Compound & Space group & Method & Remark & Energy of mixing ΔE_mix (reference states: Sr₂PtCd₃Ga₄ and Sr₂PtCd₃Al₄, both in space group P4̄m2) [meV per atom] \\
\hline
ordered Sr₂PtCd₃Al₃.₅Ga₀.₅ & I4̄2m & r²SCAN & - & -0.734 \\
Sr4Pt2Cd6Al5Ga3 & Fmm2 & PBEsol & doubtful & -4.236 \\